DFT results

| crystal | symmetry | functional | shear modulus [GPa] | elastic modulus [GPa] | measured |
|---|---|---|---|---|---|
| orthorhombic Al6Mn | - | r²SCAN | 69 | 165 | - |
| tetragonal AlPtSc | No. 107 | r²SCAN | 45 | 121 | - |
| isokite (CaMgPO4F) | - | r²SCAN | 46 | 121 | - |
| tetragonal Mn5TcCr4H10 | No. 123 | r²SCAN | 121 | 288 | - |
| orthorhombic Al8Fe2Cr2Y | No. 69 | r²SCAN | 82 | 195 | - |
| orthorhombic Sn3Rh3Fe2Ti3 | No. 44 | r²SCAN | 62 | 164 | - |
| orthorhombic AlW2B2 | No. 65 | PBEsol | 145.7 | 371 | - |
| monoclinic MgB2C3 | No. 15 | r²SCAN | 110 | 268 | - |
| tetragonal GaAgGe2As4 | No. 82 | r2SCAN+rVV10 | 35 | 90 | - |
| orthorhombic ordered Ta0.5Nb0.5Ir4 | No. 38 | r²SCAN | 214 | 532 | - |
| Ca3Fe2Si4O14 | C2/c | r2SCAN+U | 43 | 113 | - |
| orthorhombic MgDy2S4 | No. 55 | r²SCAN | 38 | 98 | - |
| rhombohedral InCd2NaS4 | No. 155 | r2SCAN+rVV10 | 5 | 13 | - |
| ZnCoFe2V2O10 | Pmn21 | r²SCAN | 41 | 111 | - |
| rhombohedral Mn7Ni2Mg11Ge10O40 | No. 166 | r²SCAN | 90 | 232 | - |
| monoclinic BiPt2Sc5 | No. 15 | r²SCAN | 32 | 86 | - |
| hexagonal vanadium nitride | No. 194 | r²SCAN | 83 | 221 | VN (Fm-3m): shear modulus = 159 GPa (isotropic average); VN (cubic, Fm-3m): Young's modulus = 380 GPa (298 K) |
| uzonite (tetraarsenic pentasulfide) | - | r2SCAN+rVV10 | 9 | 21 | - |
| trigonal thorium monocarbide | No. 164 | PBEsol | 61 | 159 | - |
| rhombohedral AlGa4Cu3V12N4 | No. 146 | r²SCAN | 139 | 345 | - |
| tetragonal TiCoLa2AsN3 | No. 129 | r²SCAN | 72 | 181 | - |
| orthorhombic PdCu3O4 | No. 47 | r2SCAN+U | 31 | 88 | - |
| tetragonal Bi2Ti2Ba | No. 139 | r²SCAN | 22 | 55 | - |
| hexagonal Co5Ti7B6 | No. 191 | r²SCAN | 114 | 285 | - |
| monoclinic strontium diazenide | No. 15 | r²SCAN | 38 | 96 | - |
| triclinic VAg2Cs4PS8 | No. 1 | r²SCAN | 6 | 16 | - |
| Li2Y2Ge2Mo9O24 | R3m | r2SCAN+rVV10 | 46.6 | 119 | - |
| rhombohedral Be2Sc2C2S | No. 166 | r²SCAN | 122 | 288 | - |
| tetragonal In2CuNiCo2Zr2 | No. 115 | r²SCAN | 73 | 187 | - |
| monoclinic W2YO6 | No. 12 | r2SCAN+U | 54 | 145 | - |
| defect chalcopyrite zinc thiogallate | - | r²SCAN | 32 | 79 | - |
| monoclinic aluminum orthoborate | No. 15 | r²SCAN | 178 | 432 | - |